Simulation summary

According to r2SCAN+rVV10, Sn4GeS5Se5 [Cm] has a V/N of 24.0 Å3/atom.
According to LDA+U, a vanadium-for-silicon substitution (site 2 of 2) in orthorhombic SiO$_{2}$ [Ibam] (site fraction 1/12) has a total magnetic moment per cell of 1 Bohr magnetons and a largest local spin magnetic moment μ$_{spin}$ of 0.942 Bohr magnetons.